Computed values

crystal, system, method, remark, result
otherwise H-covered Si(001)-2×1, "reaction Si2H6(g) → Si2H5* + H* (dissociative adsorption) at the two atoms of one dimer (bare Si and bare Si), 2.36 nm² cell", transition-state theory on RPBE//r2SCAN+rVV10, r2SCAN+rVV10 missed its lab check on barriers, "log10 of the rate of crossing the barrier in s⁻¹ (from the gas at 1 Torr, per free site, 400 °C) -1.3; log10 of the rate of crossing the barrier in s⁻¹ (from the gas at 1 Torr, per free site, 600 °C) -0.6; log10 of the rate of crossing the barrier in s⁻¹ (from the gas at 1 Torr, per free site, 800 °C) -0.1; log10 of the rate of crossing the barrier in s⁻¹ (from the gas at 1 Torr, per free site, 1000 °C) 0.2"
a-SiO2 with 4.1 OH/nm², "reaction O-SiH2I* + H2O → O-SiH2(OH)* + HI (co-reactant's ligand exchange; following O-H* + SiH2I2 → O-SiH2I* + HI; the grafted Si is bonded to one O of the surface), 1.45 nm² surface cell", transition-state theory on ωB97M-V//r2SCAN+rVV10 with a CCSD(T) cluster correction, r2SCAN+rVV10 missed its lab check on barriers; one patch of a glass that a learned potential made, "log10 of the rate of crossing the barrier in s⁻¹ (from the gas at 1 Torr, per free site, 100 °C) -4.1; log10 of the rate of crossing the barrier in s⁻¹ (from the gas at 1 Torr, per free site, 200 °C) -3.1; log10 of the rate of crossing the barrier in s⁻¹ (from the gas at 1 Torr, per free site, 300 °C) -2.4; log10 of the rate of crossing the barrier in s⁻¹ (from the gas at 1 Torr, per free site, 400 °C) -1.9; log10 of the rate constant of crossing the barrier in s⁻¹ (from the adsorbed state, 100 °C) 0.6; log10 of the rate constant of crossing the barrier in s⁻¹ (from the adsorbed state, 200 °C) 2.8"
otherwise H-covered 4H-SiC(0001), "reaction H2(g) + Cl* → H* + HCl(g) (exchange with a surface group; the two bonds swap partners) at a surface Si atom, a neighbouring Si bears H, 0.98 nm² cell", transition-state theory on r2SCAN+rVV10, not checked against measurements, "log10 of the rate of crossing the barrier in s⁻¹ (from the gas at 1 Torr, per free site, 1100 °C) -5.4; log10 of the rate of crossing the barrier in s⁻¹ (from the gas at 1 Torr, per free site, 1350 °C) -3.8; log10 of the rate of crossing the barrier in s⁻¹ (from the gas at 1 Torr, per free site, 1600 °C) -2.7"
Si0.5Ge0.5(100) 2×1 with a single H bonded to each dimer atom, "etch step (*Si)2(*SiH)GeH + Cl2(g) → (*Si)2GeHCl + *SiHCl (Cl2 breaking the Ge-Si dimer bond), site with one Ge atom initially bonded to one H (1.54 Å) and three Si (2.40, 2.41, 2.44 Å), 1.22 nm² surface cell", transition-state theory on HSE06-D3(BJ)//r2SCAN+rVV10, r2SCAN+rVV10 missed its lab check on barriers; a lower path may exist; one random arrangement of the alloy, "log10 of the rate of crossing the barrier in s⁻¹ (from the gas at 1 Torr, per free site, 25 °C) -1.9; log10 of the rate of crossing the barrier in s⁻¹ (from the gas at 1 Torr, per free site, 250 °C) 0.2; log10 of the rate of crossing the barrier in s⁻¹ (from the gas at 1 Torr, per free site, 600 °C) 1.5; log10 of the rate constant of crossing the barrier in s⁻¹ (from the adsorbed state, 25 °C) 3.9; log10 of the rate constant of crossing the barrier in s⁻¹ (from the adsorbed state, 250 °C) 7.6; log10 of the rate constant of crossing the barrier in s⁻¹ (from the adsorbed state, 600 °C) 9.5"
"α-Al2O3 (0001), clean surface", "etch step CCl4(g) → CCl3 (near the surface, with no covalent bond to it) + Cl (on 1 Al), where the CCl3 is held as a cation (CCl4 breaking its C-Cl bond), 1.37 nm² surface cell", transition-state theory on RPBE//r2SCAN+rVV10, not checked against measurements, "log10 of the rate of crossing the barrier in s⁻¹ (from the gas at 1 Torr, per free site, 250 °C) -4.3; log10 of the rate of crossing the barrier in s⁻¹ (from the gas at 1 Torr, per free site, 600 °C) -1.8"
β-phase Si3N4(0001) with surface group densities of 6.0 nm⁻² (NH2) and 6.0 nm⁻² (NH), "reaction N-MoF5* + NH3 → N-MoF4(NH2)* + HF (co-reactant's ligand exchange; following N-H* + MoF6 → N-MoF5* + HF; the grafted Mo is bonded to one N of the surface; one surface proton has also moved), 1.50 nm² surface cell", transition-state theory on ωB97M-V//r2SCAN+rVV10, r2SCAN+rVV10 missed its lab check on barriers; the products lie above the transition state; the saddle may be that of another motion, "log10 of the rate of crossing the barrier in s⁻¹ (from the gas at 1 Torr, per free site, 100 °C) -3.2; log10 of the rate of crossing the barrier in s⁻¹ (from the gas at 1 Torr, per free site, 200 °C) -2.4; log10 of the rate of crossing the barrier in s⁻¹ (from the gas at 1 Torr, per free site, 300 °C) -1.9; log10 of the rate of crossing the barrier in s⁻¹ (from the gas at 1 Torr, per free site, 400 °C) -1.5; log10 of the rate constant of crossing the barrier in s⁻¹ (from the adsorbed state, 100 °C) 0.3; log10 of the rate constant of crossing the barrier in s⁻¹ (from the adsorbed state, 200 °C) 2.5"
"α-MoO3 (010), clean surface", "ligand transfer O* + COF2 → O-COF* + F*, which hands F to a top Mo atom (originally bonded to 6 O), 1.29 nm² surface cell", transition-state theory on HSE06-D3(BJ)//r2SCAN+rVV10, not checked against measurements; the slab may be too thin, "log10 of the rate of crossing the barrier in s⁻¹ (from the gas at 1 Torr, per free site, 150 °C) -19.1; log10 of the rate of crossing the barrier in s⁻¹ (from the gas at 1 Torr, per free site, 250 °C) -15.2; log10 of the rate of crossing the barrier in s⁻¹ (from the gas at 1 Torr, per free site, 350 °C) -12.6; log10 of the rate constant of crossing the barrier in s⁻¹ (from the adsorbed state, 150 °C) -10.3; log10 of the rate constant of crossing the barrier in s⁻¹ (from the adsorbed state, 250 °C) -6.1; log10 of the rate constant of crossing the barrier in s⁻¹ (from the adsorbed state, 350 °C) -3.3"
clean Ge(001)-2×1 at an in-plane strain of +1.5%, "reaction SiH4(g) → SiH3* + H* (dissociative adsorption) at the two atoms of one dimer (bare Ge and bare Ge), 2.64 nm² surface cell", transition-state theory on RPBE//r2SCAN+rVV10, r2SCAN+rVV10 missed its lab check on barriers, "log10 of the rate of crossing the barrier in s⁻¹ (from the gas at 1 Torr, per free site, 300 °C) -3.4; log10 of the rate of crossing the barrier in s⁻¹ (from the gas at 1 Torr, per free site, 400 °C) -2.4; log10 of the rate of crossing the barrier in s⁻¹ (from the gas at 1 Torr, per free site, 500 °C) -1.7"
clean a-InGaZnO4, "etch step CH3Cl(g) → CH3 (on 1 O) + Cl (on 2 Zn) (CH3Cl breaking its C-Cl bond), 1.16 nm² surface cell", transition-state theory on RPBE//r2SCAN+rVV10, not checked against measurements; one patch of a glass that a learned potential made, "log10 of the rate of crossing the barrier in s⁻¹ (from the gas at 1 Torr, per free site, 250 °C) -2.7; log10 of the rate of crossing the barrier in s⁻¹ (from the gas at 1 Torr, per free site, 600 °C) -0.6; log10 of the rate constant of crossing the barrier in s⁻¹ (from the adsorbed state, 25 °C) 0.0; log10 of the rate constant of crossing the barrier in s⁻¹ (from the adsorbed state, 250 °C) 5.2; log10 of the rate constant of crossing the barrier in s⁻¹ (from the adsorbed state, 600 °C) 8.0"
bare GaAs(111)B surface in its (2×2) phase, "reaction Ga(CH3)3(g) → Ga(CH3)2* + CH3* (dissociative adsorption) at two atoms of one trimer (bare As and bare As), 1.66 nm² surface cell", transition-state theory on RPBE//r2SCAN+rVV10, r2SCAN+rVV10 missed its lab check on barriers, "log10 of the rate of crossing the barrier in s⁻¹ (from the gas at 1 Torr, per free site, 400 °C) -11.5; log10 of the rate of crossing the barrier in s⁻¹ (from the gas at 1 Torr, per free site, 550 °C) -9.3; log10 of the rate of crossing the barrier in s⁻¹ (from the gas at 1 Torr, per free site, 700 °C) -7.7"
otherwise H-covered diamond(111), "reaction C2H2(g) → C2H2* (addition to dangling bonds; one C atom bonds to each site) at two neighbouring top atoms (bare C and bare C), 0.88 nm² cell", transition-state theory on rev-vdW-DF2//r2SCAN+rVV10, r2SCAN+rVV10 missed its lab check on barriers; a spin crossing wasn't calculated; a structure isn't fully relaxed; its electronic state is in doubt, "log10 of the rate of crossing the barrier in s⁻¹ (from the gas at 1 Torr, per free site, 900 °C) 4.7; log10 of the rate of crossing the barrier in s⁻¹ (from the gas at 1 Torr, per free site, 1100 °C) 4.6"
clean TiO2-terminated (001) surface of tetragonal SrTiO3, "etch step CH3F(g) → CH3 (on 1 O) + F (on 1 Ti) (CH3F breaking its C-F bond), 1.21 nm² surface cell", transition-state theory on RPBE//r2SCAN+rVV10, not checked against measurements, "log10 of the rate of crossing the barrier in s⁻¹ (from the gas at 1 Torr, per free site, 25 °C) -27.5; log10 of the rate of crossing the barrier in s⁻¹ (from the gas at 1 Torr, per free site, 250 °C) -14.9; log10 of the rate of crossing the barrier in s⁻¹ (from the gas at 1 Torr, per free site, 600 °C) -8.0"